1. BaSrMg4As4 (C2/m): DFT-LDA volume 24.8 A^3/atom
2. CaSiN2 (Cmce): HSE06 hybrid DFT density 3.180 g/cm^3, average nearest-neighbor distance ⟨dNN⟩ 1.876 angstrom, lattice constant a 5.399 angstrom, lattice parameter b 10.95 angstrom, c lattice constant 6.793 angstrom, mean distance between the calcium site and the 6 closest atoms 2.654 angstrom
3. Fr2K2OBrCl (I4mm): rSCAN Fr2K2OBr2–Fr2K2OCl2 mixing energy (I4/mmm endmembers as reference) 1.581 meV/atom
4. CsRbK2CuAs2 (R3m): r2SCAN meta-GGA theoretical energy band gap 0.00 eV